Simulation summary

| crystal | system | theory | remark | result |
|---|---|---|---|---|
| the aqueous cleavage of the Si-O bond of Si(OSiH3)(OH)2-OSiH3 (a cluster model of SiO2) by acid hydrolysis with H3O⁺ | 2 further explicit waters, etchant at 1 mol/L, associative path | r2SCAN-D4/SMD//B3LYP-D4 | this method missed its lab check; the change with temperature is unreliable; probably too high, as the hydronium must stay beside the bond | log10 of the per-bond transition state theory rate in s⁻¹ at 80 °C in 1 M etchant -1.2; log10 of the per-bond transition state theory rate in s⁻¹ at 160 °C in 1 M etchant -0.3 |
| As dangling bond (backed by two Ga and one As) with added F near the interface of Al2O3 on As-terminated GaAs(001) | 1.2 Å into the GaAs from interface 2, the lower As-terminated (001) face of GaAs against Al2O3 | r2SCAN | one site in one model; the site was built around H, so may be tight; a lower structure may be missing; the passivant doesn't stay bonded at the defect; the defect moves or rebonds away from this site; not checked against measurements | energy gained by binding F, relative to interstitial F 8.9 Å into GaAs, for E_F at the GaAs valence-band edge 1.44 eV |
| wurtzite CdS (P6₃mc) with an Cl-for-S substitution of 6.25%, 1.2×10²¹ per cm³ | periodic array of neutral dopants, at the undoped r2SCAN+rVV10 lattice, no spin-orbit coupling | TASK on r2SCAN geometries | not checked against measurements | Fermi velocity relative to that of the undoped band, corrected for supercell zone folding 0.99; unfolded-band spectral weight at k_F 92 %; Cl-projected weight of the band at E_F 3.8 %; pre-doping band weight on the replaced atom at E_F 3.0 % |
| the gas-phase protolysis SnCl2 + PH3 → Sn(PH2)Cl + HCl | - | r2SCAN-D4//ωB97X-D3(BJ) | the same calculation in ωB97M-V missed its lab check on activation energies; the saddle lies below the separated products | enthalpic barrier at 298 K from infinitely separated reactants along the singlet reaction path 60.7 kJ/mol |
| gaseous AlH2(NH2) | name: amidodihydridoaluminium | binary-encounter-Bethe (BEB) theory on G0W0 levels//ωB97X-D3(BJ) | not checked against measurements | electron-impact ionization rate constant (Maxwellian EEDF, T_e = 2 eV) 1.9e-16 m³/s; electron-impact ionization rate constant (Maxwellian EEDF, T_e = 3 eV) 1.6e-15 m³/s; electron-impact ionization rate constant (Maxwellian EEDF, T_e = 5 eV) 1.1e-14 m³/s; electron-impact ionization rate constant (Maxwellian EEDF, T_e = 10 eV) 5.2e-14 m³/s |
| polar Pca2₁ ZrO2 with cation-site fractions of 6.25% Sr and 12.5% Ta | stress-free, one quasi-random Zr26Ta4Sr2O64 cell | HSE06 | not checked against measurements | calculated VBM–CBM gap (counting any defect levels) 5.23 eV |
| (111) surface of germanium with every outermost atom terminated by a single hydrogen atom | etch step (*Ge)SiHF2 → *GeH + SiF2(g) (SiF2 leaving), 1.25 nm² cell | HSE06-D3(BJ)//r2SCAN+rVV10 with a ωB97M-V cluster correction | r2SCAN+rVV10 missed its lab check on desorption | net energy change of the reaction ending in isolated products 1.69 eV |
| W_ad on the Si-terminated (101) surface of WSi2 (C11b) | ideal cut, lowest-energy termination | PBEsol + transition-state theory with r2SCAN vibrations | the same calculation in r2SCAN missed its lab check on pure metals' adatoms; this ideal face wouldn't be stable in equilibrium; may not be converged with the cell's size | log10 [δ_sD_s (cm³/s)] along [010], 100 °C, stoichiometric compound -52.0; log10 [δ_sD_s (cm³/s)] along [010], 300 °C, stoichiometric compound -37.0; log10 [δ_sD_s (cm³/s)] along [010], 400 °C, stoichiometric compound -32.9 |